DFT results

r2SCAN meta-GGA predicts that TlHP2O7 (P21/c) has a m_h* along b of 4.1 mₑ, a hole effective mass at 4° from the normal to the ab plane of 11 mₑ and a hole effective mass at 4° from the a axis of 41 mₑ.
r²SCAN+rVV10 predicts that RbMgBi (P4/nmm) has an effective mass of holes in the a–b plane of 0.37 mₑ and an effective mass of holes in the c direction of 6.7 mₑ.